Simulation summary

Crystal & System & Functional & Remark & Result \\
\hline
sapphire (aluminium oxide) & substitutional cobalt on the aluminum site ($\mathrm{Co_{Al}}$), charge +1, spin 1/2, about C3 symmetry, nucleus: Co with 6 O at 1.86 to 1.90 Å, part of the defect and with the most spin & DD-PBE0 on HSE06 geometries & not checked against measurements & ⁵⁹Co NQCC 150 MHz \\
SiO$_2$ (amorphous, dried, strained and exposed Si, free OH: 1.4/nm²) & N atom (bonded to 2 C and Si; one of 2 alike) of intact adsorbed SiH(NMe2)3, surface coverage 0.69 nm⁻² & r²SCAN ΔSCF on r²SCAN+rVV10 geometries & its lab check passed, but had no case like this; one small patch, and a learned potential made the glass; the surface is metastable, as it has a lower form; at best metastable, as a reacted form is lower & BE(N 1s) relative to E$_{vac}$ of the surface prior to adsorption (single-line experimental calibration) 404.73 eV \\
pseudomorphic Si0.5Ge0.5 on Si(001) & Ge atom (bonded to 2 Si at 2.38 to 2.39 Å and 2 Ge at 2.42 to 2.44 Å; 3.8 Å from the defect's centre; 2.1 Å into the Si0.5Ge0.5 from the interface) at a Ge vacancy (charge 0; 4.9 Å into the Si0.5Ge0.5 from the interface) in a stack & PBEsol ΔSCF on HSE06 geometries & atoms' shifts narrowly missed their lab check; one small model of the interface & Ge 2p chemical shift relative to the same atom in the absence of the defect -0.10 eV; Ge 2p chemical shift due to initial-state effects, relative to the same atom in the defect-free system -0.04 eV; final-state component of the Ge 2p CLS vs. the same atom in the defect-free cell -0.06 eV \\
stack of two identically oriented WS$_2$ monolayers gliding from the AbA BcB to the AbA CaC arrangement & at 1 GPa vertical pressure, sites listed from the bottom up, capitals for anions & optB86b-vdW & not checked against measurements & peak shear stress between the layers 649 MPa \\